Computed values

Q: What does r²SCAN+rVV10 give for the reaction [C6H17N2Si]* + CoCp(CO)2 → [C6H17N2Si]Co(C5H5)(CO)* + CO (CoCp(CO)2 = dicarbonyl(cyclopentadienyl)cobalt) at a full inhibitor layer of bis(dimethylamino)dimethylsilane (bound by SiMe2(NMe2)2 → SiC6H17N2* + ½ H2; 1.9 per nm²) on bare ruthenium(0001) (1.57 nm² cell) (remark: its electronic state is in doubt)?
A: The reacting Co-N distance at the transition state is 2.20 Å and the reacting Co-C distance at the transition state is 2.35 Å.